First-principles data

SrTaIr in P4/nmm, neutral Ir vacancy, 24-atom cell, from the pure elements by PET-OMat-S (machine-learned potential) → defect formation energy 4.08 eV
CaAg2Cu9 in No. 12, neutral interstitial oxygen, pure-element reservoirs, 36-atom supercell by MACE-MPA-0 (machine-learned potential) → defect formation energy -0.95 eV